- monoclinic indium gallium sulfide (InGaS2) (space group P21/m), (010) face, 5.5 Å slab: DFT (PBEsol) electron affinity (EA) 3.68 eV
- (001) monoclinic Ba4GeBr4 surface (space group C2/m), 10.0 Å slab: GAM electron affinity (EA) 2.50 eV
- orthorhombic yttrium tungsten nitride (YWN3) (space group Ama2), (100) face, 3.7 Å slab: HSE06 hybrid DFT electron affinity (EA) 2.48 eV
- triclinic yttrium cobalt bromide (Y6CoBr10) (space group P-1), (001) face, 8.4 Å slab: DFT (PBEsol) electron affinity (EA) 3.88 eV
- copper bismuth oxide (CuBiO3), (001)-oriented slab, thickness ≈ 13 Å, indices referred to the ordered cell, As substituted for the outermost Bi: HSEsol+SOC electron affinity (EA) 5.62 eV
- tetragonal beryllium silver tin sulfide (BeAg2SnS4) (space group I-4), (100) face, 11.3 Å slab: r2SCAN meta-GGA electron affinity (EA) 3.96 eV
- (11-20) rhombohedral CdMgSeTe surface (space group R3m), 8.8 Å slab: HSE06 hybrid DFT electron affinity (EA) 3.44 eV
- rhombohedral thallium zirconium bromide (Tl2ZrBr6) (space group R-3), two-dimensional structure, 3L: HISS+SOC electron affinity (EA) 3.68 eV
- Ag2SiSeTe2 (space group Cmc21), (010) surface, 11.1 Å film: r2SCAN meta-GGA electron affinity (EA) 4.21 eV
- (10-10) hexagonal YH3O3 surface (space group P63/m), 10.8 Å slab: r2SCAN meta-GGA electron affinity (EA) 1.54 eV
- monoclinic Sn2HfS2Se4 (space group C2/m), two-dimensional structure, thickness 1 layer: rev-vdW-DF2 electron affinity (EA) 5.70 eV
- (110) cubic PbRa2TeO6 surface (space group Fm-3m), 9.2 Å slab: r2SCAN meta-GGA electron affinity (EA) 3.58 eV